First-principles data

Task: estimate the r²SCAN with spin–orbit coupling result for BrF2KSn (P2_1/m).
Answer: spin-splitting energy ΔE (VB) 0.00 meV, spin-splitting parameter α of the valence band 0.00 eV Å, conduction-band spin splitting Δc 0.00 meV and spin-splitting parameter α of the conduction band 0.00 eV Å

Task: estimate the r²SCAN with spin–orbit coupling result for Br6GaTa (C2/m).
Answer: spin-splitting energy ΔE (VB) 0.00 meV, spin-splitting parameter α of the valence band 0.00 eV Å, conduction-band spin splitting Δc 0.00 meV and spin-splitting parameter α of the conduction band 0.00 eV Å

Task: estimate the r²SCAN with spin–orbit coupling result for F6SrTe (C2/m).
Answer: spin-splitting energy ΔE (VB) 0.00 meV, spin-splitting parameter α of the valence band 0.00 eV Å, conduction-band spin splitting Δc 0.00 meV and spin-splitting parameter α of the conduction band 0.00 eV Å

Task: estimate the r²SCAN with spin–orbit coupling result for C6H4F8N2P4 (P-1).
Answer: spin-splitting energy ΔE (VB) 0.00 meV, spin-splitting parameter α of the valence band 0.00 eV Å, conduction-band spin splitting Δc 0.00 meV and spin-splitting parameter α of the conduction band 0.00 eV Å